DD-PBE0 on HSE06 geometries gives the C-C pair (C_i–C_i) in 4H-carborundum [P63mc] (4H polytype, charge +1, spin 1/2, about Cs symmetry, nucleus: C with 1 C at 1.43 Å and 3 Si at 1.83 to 1.86 Å, 2.38 Å from the atom with the most spin) a ¹³C Fermi contact term a of 8.04 MHz, an axial component b of the carbon-13 hyperfine tensor (A∥ = a + 2b) of 9.75 MHz and a local spin population from Voronoi analysis of 0.080 electrons.